DFT results

* beta-Si₃N₄ (0001) surface bearing 6.0 NH₂ and 6.0 NH per nm², etch step (*N)2Si(OH)2 + H2O(g) + NH3(g) → (*N)Si(OH)3 + *NH + NH3(g) (H2O breaking the Si-N back bond, with NH3 as the proton's relay; once the site has reacted with 1 H2O; the site also has a dative bond to *NH2), 1.50 nm² supercell: r2SCAN+rVV10 (remark: other bonds change too; the saddle covers only a later part of the step) r(Si-O) at the TS, bond formed 1.71 Å, N-H distance at the transition state (a bond that the reaction forms, shorter of two) 1.02 Å, N-H distance at the transition state (a bond that the reaction forms, longer of two) 1.42 Å, oxygen-hydrogen distance in the transition-state geometry, for the bond that breaks 2.23 Å, nitrogen-hydrogen distance in the transition-state geometry, for the bond that breaks 1.29 Å, silicon-nitrogen distance in the transition-state geometry, for the bond that breaks 3.65 Å
* hexagonal WC (space group P-6m2), additional atom of antimony, in a C site, the original C pushed off it: r2SCAN q_Bader(Sb) -0.14 e, μ(Sb) 0 μB, Ω_rel 26.8 Å³, d_min(Sb-W) 2.44 Å, d_min(Sb-C) 2.81 Å
* reaction Ir(cod)(Cp)* → Ir(cyclo[CCH2CH2CHCHCH2CH2CH])(Cp)* + H* on Ir(211) precovered with 1.6 (Cp) per nm², 1.82 nm² cell, cod: 1,5-cyclooctadiene: RPBE//rev-vdW-DF2 (remark: the barrier may be far too high, as the path may not begin at the reactant's lowest pose; the clean surface was searched harder than the layer) difference in gas-referenced transition-state energy between the covered and clean surfaces (covered − clean) 1.17 eV
* nitrided Si(001)/SiO₂ stack, Si atom (bonded to 1 F at 1.61 Å and 3 Si at 2.33 to 2.37 Å; bonded to the added F; 0.6 Å into the Si from the interface) at a Si dangling bond (backed by three Si, a model of the Pb1 centre) with added F (charge 0; at the interface) in a stack: PBEsol ΔSCF on HSE06 geometries (remark: atoms' shifts narrowly missed their lab check; one small model of the interface; the frozen core made Si's shifts 12% too large in test molecules) Si 2p BE shift vs. the same atom without the defect 0.92 eV, Si 2p initial-state shift referenced to the same atom without the defect 0.82 eV, ΔEB^final(Si 2p), screening term only, vs. the same atom without the defect 0.10 eV
* a Si dangling bond (backed by two Si and one O) near the interface of HfO2 on Si(001), 0.4 Å into the Si from interface 1, the upper (001) face of Si against HfO2, total charge 0, reaction: Si• + NH3 → Si-NH2 + H: HISS (remark: one path at one site in one model; the bonds that change differ from those named; the released atom ends up bonded, not free; the products have a lower arrangement; not checked against measurements) Ea,rev 0.53 eV
* Sb_3 on Ru(0001) with 1 ML of H in fcc hollows, lowest-energy geometry found, no chemical reaction with the support: RPBE (remark: the same calculation in r2SCAN+rVV10 missed its lab check; includes the adatoms' reaction with the surface's H) average adatom–adatom binding energy per atom of the cluster, isolated-adatom reference (positive = attractive) -0.07 eV, dissociation energy for loss of one atom as an isolated adatom -0.14 eV
* step Ru(c-CH₂CHCHCHCHCH)(C₆H₆)(ad) → Ru(C₆H₆)(ad) + c-CH₂CHCHCHCHCH(ad) at the Al/Ru-terminated (110) face of RuAl: optB88-vdW//rev-vdW-DF2 (remark: this method puts whole depositions too far uphill; an adsorbate's ring lies on the surface, and has nearly left its metal) surface reaction energy ΔE, each adsorbate in its own cell -1.10 eV
* bare diamond(100), with symmetric dimers (2×1), Cl atom (bonded to C of the surface) of reacted SiCl4 (split into Cl3Si (on C) and Cl (on C)), coverage 0.99 per nm²: HSE06 ΔSCF on r2SCAN+rVV10 geometries (remark: not checked against measurements; other products may be lower) EB(Cl 2p3/2) − EB(Cl 2p3/2, Cl bonded to Si in SiCl₄ gas) -1.65 eV